Calculated properties

harmonic transition-state theory on RPBE//rev-vdW-DF2 gives the reaction HCOOH* → HCO* + OH* on Ru(0001) precovered with 1.9 (Cp) per nm² (surface cell area 1.59 nm²) (remark: may be too fast, as any rise to the separated fragments isn't counted; a reactant or product has no intact minimum) a log10 of the forward rate constant in s⁻¹ at 200 °C of 7.8, a log10 of the forward rate constant in s⁻¹ at 300 °C of 8.5 and a log10 of the forward rate constant in s⁻¹ at 400 °C of 9.1.

harmonic transition-state theory on optB88-vdW//rev-vdW-DF2 predicts that the reaction cyclo[C(CH3)CH2CHCHCHCH]* → PhMe* + H* on Mo(110) (remark: the same calculation in rev-vdW-DF2 missed its lab check on barriers) has a log10 of the forward rate constant in s⁻¹ at 200 °C of 12.8, a log10 of the forward rate constant in s⁻¹ at 300 °C of 12.8, a log10 of the forward rate constant in s⁻¹ at 400 °C of 12.9 and a log10 of the backward rate constant in site⁻¹ s⁻¹ at 300 °C and unit coverages of 3.8.